r2SCAN meta-GGA gives CoNi2Ga2Ge (space group Ama2) a K0 of 157 GPa.

r2SCAN meta-GGA predicts that the (213) surface of Ca3Ag4I10 (space group P-1) (remark: perhaps lowered by a distortion) has an E_surf of 0.1 J/m2.